First-principles data

TiN(111), with a full layer of NH in the places of the next N, band of the N-H stretch of hydrogen-bonded NH bonded to three Ti (2 modes per cell) at the reacting site after the step N-H* + MoO2Cl2 → N-MoO2Cl* + HCl, 0.9 nm² cell by PBEsol (remark: an idealized termination; the product may have lower forms) → average interatomic distance in the bonds that stretch 1.030 angstrom
amorphous oxide of Ga and Zn in the atomic ratio 1:5, O atom (of a hydroxyl; neighbours Zn at 1.99 Å (which has 4 O), Zn at 2.00 Å (5 O), Zn at 2.07 Å (5 O); H at 1.008 Å; 1.01 Å from the defect) at interstitial H (charge +1; as a hydroxyl; nearest metals Zn at 2.4 Å, Zn at 2.5 Å, Zn at 2.5 Å, Zn at 2.6 Å and Zn at 2.8 Å) by r²SCAN with half a core hole (remark: such values missed their lab check; a learned potential made the glass; includes a lasting rearrangement of the glass) → E_onset(with defect) − E_onset(without defect) for the same atom's O K-edge absorption 1.92 eV, centre-of-gravity shift of the O K-edge absorption spectrum with respect to the same atom in the defect-free cell 1.68 eV
hydroxyl-covered monoclinic HfO₂(1̄11) with OH densities of 2.3 nm⁻² (terminal) and 2.3 nm⁻² (bridging), C atom (in C12H29N3Ta; bonded to 2 H, N and C; one of 4 alike) of the adsorbed product of the step O-H* + Ta(NtBu)(NEt2)3 → O-Ta(NtBu)(NEt2)2* + HNEt2, coverage = 0.76/nm2 by HSE06 ΔSCF on r²SCAN+rVV10 geometries (remark: its lab check passed, but had no case like this; the product may have lower forms) → EB(C 1s) (adsorbate-free surface E_vac = 0, calibrated to one experimental line) 290.44 eV
low-cristobalite SiO₂ (101) facet terminated by single silanols at 4.9/nm², C atom (in C2H6ClO3Si; bonded to 3 H and Si) of the adsorbed product of the step O-SiMe2Cl* + O3 → O-SiMeCl(OOOMe)* (earlier: SiMe2Cl2 binds at O-H and loses Cl as HCl), coverage = 0.61/nm2 by r²SCAN on r²SCAN+rVV10 geometries (remark: the product may have lower forms) → ground-state partial charge on C from Bader analysis -0.80 e, Bader charge on C in the core-hole state, including the charge of the hole -1.45 e, ΔN_Bader of the adsorbate (core-hole state minus ground state, overestimates charge transfer) 0.08